Simulation summary

formula & space group & case & method & remark & result \\
\hline
Ba2O6SnTa & P4/mmm, no. 123 & 1 + 1 superlattice & MACE-MPA-0 (machine-learned potential) & - & ΔHf -2.70 eV atom⁻¹ \\
Sn2Ge2SSeTe2 & Pm & 4 + 4 superlattice & r²SCAN+rVV10 & - & mean interatomic distance between germanium and its 3 nearest neighbouring atoms 2.651 Å; mean interatomic distance between tin and its 3 nearest neighbouring atoms 2.822 Å \\
CuPt-ordered GaP0.5As0.5 & - & - & r2SCAN & - & ⟨ε∞⟩ 10.29; direction-averaged n(0) 3.208 \\
InTe & - & 2D form, two layers, turned 180°, Te over a hollow & r2SCAN & doubtful: it includes the strain energy of another functional's geometry & binding energy per unit area between the two layers 0.008 J/m2 \\
B2PSb & R3m, no. 160 & - & LDA & - & mh* (harmonic average over directions) 0.259 m₀ \\
Br2Fe & - & 2D form, two layers, turned 180°, Br over Br & LDA & - & magnetic moment 1.33 μB per atom \\
Pb2SSe2Sn2Te & P4/mmm, no. 123 & 2 + 2 superlattice & PBEsol & - & calculated band gap 0.00 eV \\
InN2Y & R-3m, no. 166 & - & PET-MAD-S 1.6 (machine-learned potential) & - & V/N 13.5 Å^3/atom \\
As2FeGaO6 & R3m, no. 160 & - & PBE & not the ground state; doubtful & me* 2.21 m₀ \\
Ge2La & P6/mmm, no. 191 & - & r2SCAN & doubtful: it includes the strain energy of another functional's geometry & ΔHf -0.69 eV atom⁻¹ \\
ordered Ta0.5Nb0.5N & P-6m2, no. 187 & - & LDA & - & V/N 10.5 Å^3/atom \\
MgZnCd2Te4 & P-4m2 & 1 + 1 superlattice & PBEsol & - & ΔHf -0.48 eV atom⁻¹ \\
S2Ta & - & 2D form, two layers, turned 180°, S over S & r²SCAN+D3(BJ) & - & unit-cell parameter a 3.368 Å; avg. NN distance rNN 2.466 Å; out-of-plane distance between the outermost atoms 9.496 Å; centre-to-centre interlayer spacing 6.460 Å \\
AsCd2I & - & 2D form, two layers, turned 180°, I over a hollow & PBE+D3(BJ) & doubtful & valence band maximum below the vacuum level 4.18 eV \\
Bi2MnTe4 & - & 2D form, two layers, parallel, Te over Te & r²SCAN+rVV10 & - & valence band maximum below the vacuum level 4.86 eV \\
CsSnIClBr & Pmm2 & 2 + 2 superlattice & PBEsol & - & ΔHf -1.29 eV atom⁻¹ \\
ZrS2 & - & sheet & HSE06 & - & calculated minimum direct band gap 2.579 eV \\
C4TaTiV2 & P2/m, no. 10 & 1 + 1 superlattice & PBE & - & ΔHf -0.64 eV atom⁻¹ \\
Ta2SiS2 & - & sheet & r2SCAN & - & DOS within ~0.2 eV of EF 0.315 states/eV per atom \\
CoNiGeSi & Pm & 2 + 2 superlattice & PBE & - & ΔHf -0.39 eV atom⁻¹ \\
LaNbO8ScTa & Cm, no. 8 & 1 + 1 superlattice & SevenNet-l3i5 (machine-learned potential) & - & ΔHf -3.05 eV atom⁻¹ \\
PdPtSr & P-4m2, no. 115 & 2 + 2 superlattice & PBE & - & V/N 20.6 Å^3/atom \\
HgSeTeZn & R3m, no. 160 & - & PBEsol & - & calculated band gap 0.00 eV \\
Ge2MoSi2Zr & Amm2, no. 38 & - & r2SCAN & - & ΔHf -0.22 eV atom⁻¹ \\